scandium tantalum boride Sc2TaB2 [C2/c] by DFT-r2SCAN => Debye temperature (elastic) 404.4 K